{"compound": "ScGe2GaSe5", "space_group": "P3m1, no. 156", "method": "r²SCAN", "remark": "doubtful", "near-Fermi-level density of states (DOS, window half-width ≈ 0.2 eV) [states/eV per atom]": 0.082}
{"compound": "IrTe2", "space_group": "P-3m1", "method": "DFT-LDA", "near-Fermi-level density of states (DOS, window half-width ≈ 0.2 eV) [states/eV per atom]": 0.587, "average electron speed at the Fermi level [10⁵ m/s]": 5.877}
{"compound": "Ga4N3P", "space_group": "P3m1, no. 156", "system": "-4.5% isotropic strain within the (10-10) plane", "method": "PBE+D3(BJ)", "near-Fermi-level density of states (DOS, window half-width ≈ 0.2 eV) [states/eV per atom]": 0.045}
{"compound": "AlRuLa2O6", "space_group": "P4/mmm, no. 123", "method": "WC", "near-Fermi-level density of states (DOS, window half-width ≈ 0.2 eV) [states/eV per atom]": 0.358, "maximum spin magnetic moment on a single atom [μ_B]": 0.000}
{"compound": "TaNbC2", "space_group": "P-6m2", "system": "+1.5% biaxial strain in the (0001) plane, other dimensions held", "method": "RPBE", "near-Fermi-level density of states (DOS, window half-width ≈ 0.2 eV) [states/eV per atom]": 0.866}
{"compound": "Pt3Fe3TaSc", "space_group": "P-4m2, no. 115", "method": "DFT-LDA", "near-Fermi-level density of states (DOS, window half-width ≈ 0.2 eV) [states/eV per atom]": 0.691, "near-E_F spin polarization [%]": -83.26, "maximum spin magnetic moment on a single atom [μ_B]": 2.213}
{"compound": "Al3Co", "space_group": "P4/mmm, no. 123", "method": "WC", "near-Fermi-level density of states (DOS, window half-width ≈ 0.2 eV) [states/eV per atom]": 0.450, "average electron speed at the Fermi level [10⁵ m/s]": 5.731}
{"compound": "Mo2FeB2", "space_group": "P4/mbm", "system": "+1% uniaxial strain along [100]", "method": "GGA-PBE", "near-Fermi-level density of states (DOS, window half-width ≈ 0.2 eV) [states/eV per atom]": 0.533, "near-E_F spin polarization [%]": -27.46, "maximum spin magnetic moment on a single atom [μ_B]": 1.686}
{"compound": "ReTaTe4", "space_group": "P-6m2, no. 187", "system": "4 GPa", "method": "rev-vdW-DF2", "near-Fermi-level density of states (DOS, window half-width ≈ 0.2 eV) [states/eV per atom]": 0.821}
{"compound": "Fe3Pd2", "space_group": "I4/mmm", "system": "on the lattice of Fe3Ni2", "method": "GGA-PBEsol", "near-Fermi-level density of states (DOS, window half-width ≈ 0.2 eV) [states/eV per atom]": 1.195, "near-E_F spin polarization [%]": -30.05, "maximum spin magnetic moment on a single atom [μ_B]": 2.793}
{"compound": "VTi4CN4", "space_group": "Immm, no. 71", "system": "+1.6% isotropic strain within the (001) plane", "method": "rSCAN", "near-Fermi-level density of states (DOS, window half-width ≈ 0.2 eV) [states/eV per atom]": 0.490}
{"compound": "CuNiCo2", "space_group": "I4/mmm, no. 139", "method": "DFT-LDA", "near-Fermi-level density of states (DOS, window half-width ≈ 0.2 eV) [states/eV per atom]": 1.174, "average electron speed at the Fermi level [10⁵ m/s]": 2.673, "near-E_F spin polarization [%]": -72.74, "maximum spin magnetic moment on a single atom [μ_B]": 1.655}